{"formula": "(110)-oriented TiCo2Al2 surface", "sg": "I4mm", "case": "slab thickness = 7.9 Å", "xc": "PBEsol", "avg. NN distance rNN [Å]": 2.400, "film thickness measured between the outermost atomic centers [Å]": 6.245, "shortest interatomic distance d_min [Å]": 2.360}
{"formula": "monoclinic Cu2GeS3", "sg": "Cc", "case": "(010) surface, 11.1 Å film", "xc": "PBEsol", "avg. NN distance rNN [Å]": 2.236, "film thickness measured between the outermost atomic centers [Å]": 9.792, "shortest interatomic distance d_min [Å]": 2.196}
{"formula": "(0001)-oriented A7 Sb surface", "case": "slab thickness = 7.4 Å", "xc": "PBEsol", "avg. NN distance rNN [Å]": 2.911, "film thickness measured between the outermost atomic centers [Å]": 5.213, "shortest interatomic distance d_min [Å]": 2.911}
{"formula": "(010)-oriented Sc2In3AlN6 surface", "sg": "C2/m", "case": "slab thickness = 14.4 Å", "xc": "r²SCAN", "avg. NN distance rNN [Å]": 2.151, "film thickness measured between the outermost atomic centers [Å]": 12.78, "shortest interatomic distance d_min [Å]": 1.987}
{"formula": "(0001)-oriented hexagonal NbSi2 surface", "case": "slab thickness = 11.0 Å", "xc": "r²SCAN", "avg. NN distance rNN [Å]": 2.577, "film thickness measured between the outermost atomic centers [Å]": 8.838, "shortest interatomic distance d_min [Å]": 2.551}
{"formula": "(001)-oriented IrPtSi2 surface", "sg": "P21/m", "case": "slab thickness = 18.3 Å", "xc": "PBE", "avg. NN distance rNN [Å]": 2.413, "film thickness measured between the outermost atomic centers [Å]": 16.86, "shortest interatomic distance d_min [Å]": 2.392}
{"formula": "(010)-oriented FeB-type LaSi surface", "case": "slab thickness = 7.9 Å", "xc": "PBEsol", "avg. NN distance rNN [Å]": 2.743, "film thickness measured between the outermost atomic centers [Å]": 6.120, "shortest interatomic distance d_min [Å]": 2.371}
{"formula": "(11-20)-oriented Al2NP surface", "sg": "P3m1", "case": "slab thickness = 7.0 Å", "xc": "PBE", "avg. NN distance rNN [Å]": 1.972, "film thickness measured between the outermost atomic centers [Å]": 6.390, "shortest interatomic distance d_min [Å]": 1.816}
{"formula": "(100)-oriented LiNiO2 surface", "sg": "C2/m", "case": "slab thickness = 7.1 Å", "xc": "PBEsol", "avg. NN distance rNN [Å]": 1.858, "film thickness measured between the outermost atomic centers [Å]": 6.713, "shortest interatomic distance d_min [Å]": 1.805}
{"formula": "(11-20)-oriented Zn5S2Te3 surface", "sg": "R3m", "case": "slab thickness = 4.1 Å", "xc": "PBEsol", "avg. NN distance rNN [Å]": 2.372, "film thickness measured between the outermost atomic centers [Å]": 2.839, "shortest interatomic distance d_min [Å]": 2.244}
{"formula": "Bi4Sb2Te9", "sg": "C2/m", "case": "free-standing 2D crystal, 1-layer-thick film", "xc": "PBE+D3(BJ)", "avg. NN distance rNN [Å]": 3.050, "vertical distance between the top and bottom atoms [Å]": 7.630, "unit cell dimension a [Å]": 4.309, "cell length b [Å]": 22.44}
{"formula": "(10-10)-oriented TlSe surface", "sg": "P63/mmc", "case": "slab thickness = 17.9 Å", "xc": "PBE", "avg. NN distance rNN [Å]": 2.937, "film thickness measured between the outermost atomic centers [Å]": 15.07, "shortest interatomic distance d_min [Å]": 2.871}
{"formula": "Mg2BrCl3", "case": "sheet", "xc": "r²SCAN", "avg. NN distance rNN [Å]": 2.479, "vertical distance between the top and bottom atoms [Å]": 3.718, "unit cell dimension a [Å]": 3.649, "cell length b [Å]": 6.290, "Cl–neighbour distance averaged over the 2 closest atoms [Å]": 2.547, "Br–neighbour distance averaged over the 2 closest atoms [Å]": 2.511}
{"formula": "Ta2NbP3", "case": "(10-10)-oriented film, ~10 Å thick ({11-20} of the parent hexagonal lattice), outermost Ta replaced by W", "xc": "PBEsol", "avg. NN distance rNN [Å]": 2.458, "vertical distance between the top and bottom atoms [Å]": 8.307, "nearest-neighbour separation between a substitutional atom and the host film [Å]": 2.387}
{"formula": "ZnO", "sg": "F-43m", "case": "(110) surface, 6.4 Å film", "xc": "PBEsol", "avg. NN distance rNN [Å]": 1.903, "film thickness measured between the outermost atomic centers [Å]": 4.879, "shortest interatomic distance d_min [Å]": 1.858}
{"formula": "(110)-oriented alpha-Al surface", "case": "slab thickness = 11.4 Å", "xc": "PBEsol", "avg. NN distance rNN [Å]": 2.802, "film thickness measured between the outermost atomic centers [Å]": 9.866, "shortest interatomic distance d_min [Å]": 2.790}
{"formula": "Ta2GaC", "case": "(10-10)-oriented film, thickness t ≈ 8 Å (ordered-cell indices), In substitution at the outermost Ga sites", "xc": "PBEsol", "avg. NN distance rNN [Å]": 2.308, "vertical distance between the top and bottom atoms [Å]": 7.723, "nearest-neighbour separation between a substitutional atom and the host film [Å]": 3.010}
{"formula": "(100)-oriented Zn2CdS3 surface", "sg": "Cmc21", "case": "slab thickness = 5.9 Å", "xc": "r²SCAN", "avg. NN distance rNN [Å]": 2.306, "film thickness measured between the outermost atomic centers [Å]": 4.384, "shortest interatomic distance d_min [Å]": 2.240}
{"formula": "(11-20)-oriented TiSiC2 surface", "sg": "P63mc", "case": "slab thickness = 6.4 Å", "xc": "PBE", "avg. NN distance rNN [Å]": 1.873, "film thickness measured between the outermost atomic centers [Å]": 4.956, "shortest interatomic distance d_min [Å]": 1.791}
{"formula": "VWSi4", "sg": "Cmmm", "case": "(010) surface, 11.7 Å film", "xc": "r²SCAN", "avg. NN distance rNN [Å]": 2.515, "film thickness measured between the outermost atomic centers [Å]": 10.16, "shortest interatomic distance d_min [Å]": 2.471}
{"formula": "wurtzite CdTe", "sg": "P63mc", "case": "(11-20) surface, 6.9 Å film", "xc": "PBEsol", "avg. NN distance rNN [Å]": 2.760, "film thickness measured between the outermost atomic centers [Å]": 4.938, "shortest interatomic distance d_min [Å]": 2.740}
{"formula": "(11-20)-oriented BaAg2S2 surface", "sg": "P-3m1", "case": "slab thickness = 4.4 Å", "xc": "PBE", "avg. NN distance rNN [Å]": 2.593, "film thickness measured between the outermost atomic centers [Å]": 2.224, "shortest interatomic distance d_min [Å]": 2.475}
{"formula": "(010)-oriented Cd2ZnSSe2 surface", "sg": "Cm", "case": "slab thickness = 8.4 Å", "xc": "PBE", "avg. NN distance rNN [Å]": 2.438, "film thickness measured between the outermost atomic centers [Å]": 6.846, "shortest interatomic distance d_min [Å]": 2.281}
{"formula": "monoclinic ZrO2", "sg": "P21/c", "case": "(010) surface, 7.8 Å film", "xc": "LDA", "avg. NN distance rNN [Å]": 2.006, "film thickness measured between the outermost atomic centers [Å]": 6.788, "shortest interatomic distance d_min [Å]": 1.912}
{"formula": "(100)-oriented HgTeWO6 surface", "sg": "P-421m", "case": "slab thickness = 5.3 Å", "xc": "PBE", "avg. NN distance rNN [Å]": 1.852, "film thickness measured between the outermost atomic centers [Å]": 5.816, "shortest interatomic distance d_min [Å]": 1.741}
{"formula": "ZrSnS4", "sg": "P2/m", "case": "free-standing 2D crystal, 1-layer-thick film", "xc": "PBE+D3(BJ)", "avg. NN distance rNN [Å]": 2.558, "vertical distance between the top and bottom atoms [Å]": 2.951, "unit cell dimension a [Å]": 3.642, "cell length b [Å]": 6.387}
{"formula": "w-BN", "sg": "P63mc", "case": "(10-10) surface, 6.6 Å film", "xc": "PBE", "avg. NN distance rNN [Å]": 1.423, "film thickness measured between the outermost atomic centers [Å]": 8.100, "shortest interatomic distance d_min [Å]": 1.423}
{"formula": "(110)-oriented zinc-blende InSb surface", "case": "slab thickness = 9.1 Å", "xc": "LDA", "avg. NN distance rNN [Å]": 2.788, "film thickness measured between the outermost atomic centers [Å]": 7.481, "shortest interatomic distance d_min [Å]": 2.776}
{"formula": "(11-20)-oriented CdHgSTe surface", "sg": "R3m", "case": "slab thickness = 4.5 Å", "xc": "PBE", "avg. NN distance rNN [Å]": 2.572, "film thickness measured between the outermost atomic centers [Å]": 3.061, "shortest interatomic distance d_min [Å]": 2.495}
{"formula": "(010)-oriented Y2ScInN4 surface", "sg": "Cm", "case": "slab thickness = 5.1 Å", "xc": "PBE", "avg. NN distance rNN [Å]": 2.200, "film thickness measured between the outermost atomic centers [Å]": 3.446, "shortest interatomic distance d_min [Å]": 1.977}
{"formula": "TaSi2", "case": "(001)-oriented film, t ≈ 9 Å, outermost Ta atoms replaced with Zr", "xc": "PBE", "avg. NN distance rNN [Å]": 2.584, "vertical distance between the top and bottom atoms [Å]": 6.882, "nearest-neighbour separation between a substitutional atom and the host film [Å]": 2.711}
{"formula": "(11-20)-oriented La2IrAgSb2 surface", "sg": "R3m", "case": "slab thickness = 9.5 Å", "xc": "PBE", "avg. NN distance rNN [Å]": 2.761, "film thickness measured between the outermost atomic centers [Å]": 8.829, "shortest interatomic distance d_min [Å]": 2.573}